Al2Fe21B6 (Fm-3m) by r2SCAN → net magnetic moment μ 1.72 Bohr magnetons per atom
Np2UK2Te6 (C2/m) by r2SCAN+rVV10 → magnetic moment on the uranium atom 2.31 μB, magnetic moment on the neptunium atom 3.77 μB
SnMgTeO6 (P-31c) by r2SCAN → cell volume per atom 11.7 Å^3/atom
NiAg2Ba2O2Se2 (I4/mmm) by r2SCAN → zz component of the Ni electric-field-gradient tensor in its principal axis system 15.2 ×10²¹ V/m², EFG asymmetry parameter η at the Ni site 0.00, size of the Ni NMR quadrupolar coupling CQ 59.4 MHz, highest-frequency Ni NQR line 29.7 MHz, zz component of the O electric-field-gradient tensor in its principal axis system 9.46 ×10²¹ V/m², EFG asymmetry parameter η at the O site 0.27
KGdTeSe (R3m) by r2SCAN+rVV10 → site-averaged Gd spin moment (incl. induced contributions) 7 μB
GaRhNiMn (F-43m) by r2SCAN → ε″ (interband, 0.5 eV) 31, ε″ (interband, 0.75 eV) 15, ε″ (interband, 1 eV) 13, ε″ (interband, 1.25 eV) 14, ε″ (interband, 1.5 eV) 17, ε″ (interband, 2 eV) 16
PdZrSi3 (P2/m) by r2SCAN → perceptual lightness L* 78, CIE a* -1, CIE b* 3, CIELAB chroma 3
Zn6Cu2Mg (Immm) by r2SCAN → size of the Cu NMR quadrupolar coupling CQ 2.48 MHz, highest-frequency Cu NQR line 1.26 MHz